DFT results

HSE06 (relaxed in HSE06) run on an O vacancy holding one H in amorphous Ga-Sn-Zn oxide (Ga:Sn:Zn = 1:2:4), mean over sites (remark: a learned potential made the glass; not checked against measurements; the RPA puts such levels lower in energy; some of its traps are shallow in r2SCAN, and may ionise in a larger cell; at some sites another trap is over 1 eV lower) finished: (+/−) thermodynamic transition level below the conduction band edge = -0.29 eV, E_CBM − ε(+1/-1), with any energy-lowering hop made in each charge state = -0.45 eV
r2SCAN meta-GGA run on boron arsenide [#216], under uniaxial strain perpendicular to (100), in-plane lattice parameters fixed finished: volume strain ε_V in tension at ε = 36% = 36.0 %, volume strain ε_V in tension at ε = 39% = 39.0 %
r2SCAN+rVV10//rev-vdW-DF2 run on reaction Ir(Me-amd)(CO)2* → Ir(CO)2* + Me-amd* on Ir(111) precovered with 23.0 B per nm², 1.61 nm² cell, Me-amd: N,N'-dimethylacetamidinate (remark: the same calculation in rev-vdW-DF2 missed its lab check on clean surfaces' barriers; the layer has a lower arrangement that the search missed; the barrier may be far too high, as the path may not begin at the reactant's lowest pose; the search may have missed a lower arrangement of the layer; DFT didn't follow the whole path; it binds differently on the clean surface) finished: transition-state destabilisation relative to the clean surface, both energies referenced to the gas (positive = less stable) = 1.53 eV
r2SCAN meta-GGA run on InAs (F-43m) with Y on 1.56% of the In sites (2.8×10²⁰ cm⁻³), periodic array of neutral dopants, at the undoped r2SCAN+rVV10 lattice, site symmetry -43m (remark: not checked against measurements) finished: ⟨d_NN⟩ around Y = 2.747 Å, displacement of the Y atom from its ideal lattice site = 0.00 Å, average bond length of the replaced host atom before doping = 2.634 Å
r2SCAN+rVV10 run on SrTiO3(001) (tetragonal, SrO-terminated), bare before adsorption of 14.9 HCl per nm², surface unit cell of 1.21 nm² (remark: a lower structure may exist; a rebuilt layer, which a real surface needn't reach; from a provisional projection) finished: average ICOHP per intact O–Sr backbond prior to modification, for raised surface O coordinated to 2 added H = -0.73 eV, mean post-modification ICOHP of the unbroken back bonds to strontium for a lifted surface oxygen atom bonded to 2 of the added hydrogen atoms = -0.80 eV
RPBE run on Nb monomer at an A step (square microfacet) on Cu(111) (remark: the adatom is metastable, as it's lower once it enters or rearranges the surface) finished: adatom energy at the step bottom relative to the terrace = -0.904 eV
r2SCAN meta-GGA run on Ni2Al3 [#164], Ir in solid solution, element-rich limits at μ_i = μ_i(pure element) or where a vacancy formation energy reaches zero, other compounds neglected (remark: this method missed its lab check; this route is in doubt) finished: equilibrium activation energy for diffusion by the Al vacancy mechanism, relative to its most stable site (Ni-rich limit) = 4.15 eV, Al-rich equilibrium activation enthalpy of diffusion via V_Al, with its most stable site as the zero of energy = 7.88 eV
r2SCAN meta-GGA run on ruthenium [#194], pair of substitutional titanium (replacing ruthenium) and interstitial oxygen atoms, 2.74 Å pair in a 96-site cell, 3 host atoms common to both first shells, O–Ru coordination number 4 finished: relaxation volume difference ΔΩ_rel (pair minus sum of isolated defects) = -0.1 Å^3, maximum displacement d_max of the host atoms = 0.34 Å, Bader charge on Ti = 1.41 e, shortest Ti-Ru interatomic distance = 2.65 Å, displacement of Ti from the ideal lattice site = 0.02 Å, Bader charge on O = -0.97 e
harmonic transition-state theory on RPBE//rev-vdW-DF2 run on surface step SiH3N(CH3)2* → N(CH3)2* + SiH3* on Si-terminated C54-TiSi2(111) with a preadsorbed CH3 coverage of 8.8 nm⁻², 1.36 nm² surface supercell (remark: the surface itself rearranges; an adsorbed state may be short-lived; it may split as it lands; the barrier may be far too high, as the path may not begin at the reactant's lowest pose; the layer rearranges into a higher form than its reference, and a lower one may exist; may include a further rebuilding of the surface; the barrier may be far too high, as the top wasn't joined to the reactant; no saddle, as the path falls straight to the products; may be too fast, as any rise to the separated fragments isn't counted; the reactant is unbound in this method, so this means little) finished: log10 of the rate constant of the forward reaction in s⁻¹ at 200 °C = -30.2, log10 of the rate constant of the forward reaction in s⁻¹ at 300 °C = -23.3, log10 of the rate constant of the forward reaction in s⁻¹ at 400 °C = -18.5
r2SCAN+rVV10 run on OH-terminated α-Al2O3(0001) with 15.3 bridging OH nm⁻², gain peak (mostly the twist of CH2 bonded to two C; the lower in wavenumber of 2 such) in the infrared difference spectrum (after less before, reacting groups only, field normal to the surface, 20 cm-1 line width) of the step Ru(chd)(CO)3 → Ru(chd)(CO)2* + CO (chd = 1,3-cyclohexadiene), 1.4 nm² supercell (remark: not checked against measurements; the product may have lower forms) finished: IR intensity gain per cell, expressed as a single line of equal peak height = 3.1 km/mol
ωB97M-V//ωB97X-D3(BJ) run on homogeneous gas reaction B(CH3)3 + GeH2 → CH3B(CH3)GeH2CH3 (bond insertion) (remark: this method missed its lab check on activation energies) finished: relative enthalpy ΔH of the singlet TS in step 2 of 2 at 298 K (separated reactants as zero) = -46.8 kJ/mol
r2SCAN meta-GGA run on nickel monosilicide [#62], suspended (100)-oriented film, 1.28 nm in thickness,, 20 atomic layers thick, terminated on each side by Si 0.87 Å above the next Ni plane before relaxation, ordered top-side H adsorption at 5.4×10¹⁴ atoms/cm², [010] transport at 300 K, resolved by projection onto atom-centered spheres finished: relative contribution of atomic layer 18 from the top (nickel) to the ballistic conductance = 9.7 %, relative contribution of atomic layer 19 from the top (nickel) to the ballistic conductance = 11.6 %, relative contribution of atomic layer 20 from the top (silicon) to the ballistic conductance = 2.9 %
HSE06 hybrid DFT run on complex of one oxygen vacancy and 2 hydrogen atoms near the a-Al2O3/a-SiO2 interface, 0.5 Å into the a-SiO2 from interface 1 (remark: one site in one model; a lower state of another sort isn't counted; the passivant doesn't stay bonded at the defect; includes a wider rearrangement of the stack; an unsure charge correction; not checked against measurements) finished: binding energy of 2 H relative to free atoms (positive = bound), with the Fermi level at the valence band maximum of amorphous Al2O3 = 9.99 eV
LAK on r2SCAN geometries run on amorphous In-Ga-Zn oxide (In:Ga:Zn = 3:2:1), O atom (bonded to 3 In and 1 Zn at 2.08 to 2.24 Å), defect-free, quenched sample 4 (remark: such values missed their lab check; a learned potential made the glass) finished: ¹⁷O quadrupole coupling constant (C_Q) = 3.25 MHz
RPBE at r2SCAN's lattice run on hexagonal lanthanum oxide, vacancy-Al pair (VO–AlLa), charge 0, 4-fold O site, C1 site symmetry slightly distorted from Cs finished: average Al–O bond length over 3 bonds to the defect Al = 1.877 Å
RPBE run on zinc oxide [#186], wurtzite phase, (10-10) biaxial tension, equal in-plane strains, zero stress normal to the plane finished: in-plane Cauchy stress (σ_1 + σ_2)/2 under 0.8% biaxial strain = 1.39 GPa, in-plane Cauchy stress (σ_1 + σ_2)/2 under 2% biaxial strain = 3.49 GPa, in-plane Cauchy stress (σ_1 + σ_2)/2 under 4% biaxial strain = 6.85 GPa, in-plane Cauchy stress (σ_1 + σ_2)/2 under 6% biaxial strain = 9.98 GPa, in-plane Cauchy stress (σ_1 + σ_2)/2 under 8% biaxial strain = 12.7 GPa, in-plane Cauchy stress (σ_1 + σ_2)/2 under 10% biaxial strain = 15.0 GPa
harmonic transition-state theory on r2SCAN+rVV10//rev-vdW-DF2 run on reaction Al(C2H5)2(EtCp)* → Al(C2H5)2* + (EtCp)* on Al-terminated NiAl(100) (remark: the same calculation in rev-vdW-DF2 missed its lab check on barriers; an adsorbate's ring lies on the surface, and has nearly left its metal) finished: log10 of the rate constant of the forward reaction in s⁻¹ at 200 °C = 6.9, log10 of the rate constant of the forward reaction in s⁻¹ at 300 °C = 8.1, log10 of the rate constant of the forward reaction in s⁻¹ at 400 °C = 8.9
HSE06 ΔSCF on r2SCAN+rVV10 geometries run on (101) face of alpha-cristobalite SiO2 carrying 4.9 hydroxyls per square nanometre as single silanols, C atom (in C2H4Ga; bonded to 2 H, C and Ga; one of 2 alike) of the adsorbed product of the step O-GaEt2* → O-Ga(CH2CH2)* + C2H6 (earlier: GaEt3 binds at O-H and loses Et as C2H6), coverage = 0.61/nm2 (remark: its lab check passed, but had no case like this; the product may have lower forms) finished: C 1s core-level binding energy (CLBE, from the surface's pre-adsorption vacuum level, aligned to one measured peak) = 288.96 eV
RPBE//rev-vdW-DF2 run on *HCHO → *HCO + *H on the Al/Ru-terminated RuAl(110) facet (remark: not checked against measurements) finished: Δ_rE for separately adsorbed species = -0.54 eV
DD-PBE0 on HSE06 geometries run on 4H-silicon carbide, Mg-C pair (MgSi–CSi), 4H polytype, charge 0, spin 1, on the hexagonal site of Si and the quasi-cubic site of Si, about C1 symmetry, nucleus: Si with 4 C at 1.85 to 1.88 Å, 1.85 Å from the atom with the most spin (remark: the ground state is unsure; the isotropic part lacks core polarization) finished: Si-29 contact hyperfine constant = 25.3 MHz, A_dip(²⁹Si) (A∥ = A_iso + 2A_dip) = 0.42 MHz
HSE06 on r2SCAN geometries run on gallium phosphide [#216], interstitial lithium at the 90° Shockley partial with an phosphorus core, Burgers vector 1/6⟨112⟩, line along ⟨110⟩, glide plane (111), core structure: glide set, with the double-period reconstruction, one defect per 15.4 Å of line (remark: the same calculation in r2SCAN missed its lab check in Si; includes the potential of a charged line, which depends on the cell) finished: binding energy to the dislocation (positive = attractive) for a mid-gap Fermi level, charge state -1 at the core and +1 in the bulk = 0.22 eV, defect–dislocation binding energy for q = +1, positive for attraction = -0.07 eV
RPBE//rev-vdW-DF2 run on incoming O atom adsorbed on Mo(321) with 3.6 N(CH3)2 per nm² already on the surface, 1.11 nm² surface supercell (remark: the same calculation in rev-vdW-DF2 missed its lab check on clean surfaces) finished: formation energy relative to H2O(g) and H2(g) = -1.19 eV, change in adsorbate binding energy from the clean surface (positive = weakened, negative = strengthened) = 0.23 eV
rev-vdW-DF2 run on bare Au(111), ordered monolayer of the alkyne C8H6 (R-C≡CH → RCC* + ½ H2, R = phenyl), 3.43 molecules per nm², 1 per cell (remark: without the herringbone reconstruction) finished: number of adsorbate–surface bonds averaged over the molecules = 3 per molecule, average distance from the adsorbate's C to the surface Au atoms it is bonded to = 2.21 Å
r2SCAN meta-GGA run on a-InGaZnO (In:Ga:Zn = 2:3:1), Zn atom (bonded to 4 O; 3.00 Å from the defect) at interstitial H (charge -1; as H on metal; nearest metals Ga at 1.6 Å, In at 2.0 Å, Zn at 3.0 Å, Ga at 3.1 Å and In at 3.5 Å) (remark: such values missed their lab check; a learned potential made the glass; usually not the lowest form at this charge; includes a lasting rearrangement of the glass) finished: nuclear quadrupole coupling constant C_Q of ⁶⁷Zn = 28.0 MHz, electric field gradient asymmetry parameter = 0.85
HSE06 hybrid DFT run on ordered Hf0.5Zr0.5O2 [#7], Y-C pair (YZr–CO), polar orthorhombic phase, Hf and Zr in alternate (001) planes, charge 0, spin 1/2, on the O site with 2 Hf and 1 Zr at a mean 2.11 Å, about C1 symmetry, nucleus: O with 1 Zr at 2.00 Å, 1 Hf at 2.05 Å and 1 Y at 2.28 Å, 2.81 Å from the atom with the most spin (remark: this charge is never the stable one) finished: smallest-magnitude principal value of the ¹⁷O hyperfine tensor = -3.89 MHz, ¹⁷O A-tensor eigenvalue of intermediate magnitude = -4.28 MHz, principal component of A(¹⁷O) with the largest absolute value = -11.7 MHz, A_iso^core(¹⁷O) = 1.55 MHz
rev-vdW-DF2 run on Si2Cl6* → SiCl2SiCl3* + Cl* on Co/Si-terminated CoSi(100) with 1.9 EtCp/nm² preadsorbed, 1.56 nm² surface supercell (remark: this method missed its lab check on clean surfaces' barriers) finished: intrinsic activation energy of the surface step, from the adsorbed reactant = 0.10 eV, apparent activation energy relative to the gas-phase reactant = -1.35 eV
PBEsol on HSE06 geometries run on wurtzite GaN [P63mc], Ge on Ga's site next to Mn on Ga's site, charge +1, spin 2, about C1 symmetry, nucleus: Mn with 4 N at 1.92 to 2.08 Å, part of the defect and with the most spin finished: net spin within the atom's Voronoi cell = 3.556 electrons
r2SCAN+rVV10 run on a shorted capacitor of wurtzite GaN (0001) between Nb(110) electrodes, 8 cation planes thick, bcc Nb strained to fit the film, single domain (remark: this method missed its lab check; an electrode reconstructed; an interface reacted; a band edge is near the Fermi level in r2SCAN+rVV10, so carriers may spill into the film; includes any change in the interface's bonding) finished: effective charge-screening length l_eff = -0.026 Å
HISS run on rutile germanium dioxide [#136], Zn substituting for Ge (ZnGe), spin magnetic moments of 2 and 1 μB in charge states 0 and -1, respectively, metastable in charge state 0 finished: mass-weighted atomic displacement between the relaxed 0 and -1 charge states = 3.46 amu^½ Å, max. atomic displacement, 0/-1 = 0.23 Å
r2SCAN meta-GGA run on gallium zinc oxide (amorphous, 1 Ga per 1 Zn), Ga atom (bonded to 4 O; 3.01 Å from the defect) at interstitial H (charge -1; as a hydroxyl; nearest metals Zn at 2.4 Å, Ga at 2.5 Å, Ga at 2.6 Å, Zn at 2.7 Å and Ga at 3.0 Å) (remark: not checked against measurements; a learned potential made the glass; metals trap two of the electrons; includes a lasting rearrangement of the glass; without the cell's charged background, about 0.2 eV higher per unit of positive charge; with the core hole its sign may differ) finished: Ga 1s XPS binding energy shift (initial-state approximation) referenced to the mean of all Ga sites in the defect-free film = -0.26 eV, Ga 1s binding energy shift without final-state effects, relative to the same atom in the absence of the defect = -0.09 eV
r2SCAN+rVV10//rev-vdW-DF2 run on dissociation of adsorbed RhCl(CO)2 into adsorbed Rh(CO)2 and Cl on C2H5-precovered Al/Rh-terminated RhAl(110) (4.0 C2H5/nm²), 1.01 nm² surface supercell (remark: the same calculation in rev-vdW-DF2 missed its lab check on clean surfaces' barriers) finished: intrinsic activation energy of the surface step, from the adsorbed reactant = 0.24 eV, apparent activation energy relative to the gas-phase reactant = -3.28 eV
r2SCAN meta-GGA run on indium gallium oxide (amorphous, 3 In per 1 Ga), O atom (bonded to 3 In and 1 Ga; 2.97 Å from the defect) at an O vacancy (charge 0; the missing O was bonded to 2 In and 1 Ga; nearest metals In at 1.9 Å, In at 2.1 Å, Ga at 2.1 Å, In at 3.4 Å and In at 3.5 Å) (remark: such values missed their lab check; a learned potential made the glass; it may ionize in a larger cell) finished: ¹⁷O quadrupole coupling constant (C_Q) = -2.95 MHz, electric field gradient asymmetry parameter = 0.49